(010)-oriented monoclinic HfO2 between (110)-oriented molybdenum electrodes with an additional 5.6 oxygen atoms per square nanometre, O vacancy (4.3 Å into the monoclinic HfO2(010) from the electrode's outer plane; nearest its centre are Hf at 2.1 Å, Hf at 2.2 Å and Hf at 2.2 Å) in a stack
functional: PBEsol on r²SCAN geometries
remark: atoms' shifts narrowly missed their lab check; one small model of the interface; a lower structure may be missing
initial-state O 1s binding energy shift due to the defect, for a single atom 3.7 Å from the defect centre: 0.01 eV
initial-state O 1s binding energy shift due to the defect, for a single atom 3.8 Å from the defect centre: -0.01 eV

amorphous HfO2 surface at a coverage of 6.7 OH per nm², O atom (in C4H13HfN2O; bonded to H and Hf; accepting 2 H bonds from O) of the adsorbed product of the step O-Hf(NMe2)3* + H2O → O-Hf(NMe2)2(OH)* + HNMe2 (earlier: Hf(NMe2)4 binds at O-H and loses NMe2 as HNMe2), areal coverage of 0.84 per square nanometer
functional: r²SCAN ΔSCF on r²SCAN+rVV10 geometries
remark: not checked against measurements; one small patch, and a learned potential made the glass; the product may have lower forms
ΔBE(O 1s) vs. gas-phase H2O (reference O bonded to 2 H): -3.86 eV
initial-state part of BE(O 1s) − BE(1s of O bonded to 2 H in H2O gas): -0.75 eV
O 1s core-level shift minus its initial-state part, relative to O bonded to 2 H in gas-phase H2O: -3.11 eV

gaseous GeMe3(StBu), name: (tert-butanethiolato)trimethylgermane
functional: G0W0@ωB97X-D3(BJ)//ωB97X-D3(BJ)
binding energy of the occupied level numbered 13 from the HOMO, degenerate sets counted once: 16.2 eV
binding energy of the occupied level numbered 14 from the HOMO, degenerate sets counted once: 17.9 eV

bare tetragonal SrTiO3(001), SrO-ended, ordered monolayer of the alcohol C10H5F17O (R-OH → RO* + H*, R = 1H,1H,2H,2H-perfluorodecyl, H* on a surface anion), molecules packed at 1.65 per nm², 1 to a cell
functional: r²SCAN+rVV10 on rev-vdW-DF2 geometries
remark: this kind of calculation missed its lab check; such changes were mostly too negative
ΔΦ (vacuum level shift, no band bending): 0.49 eV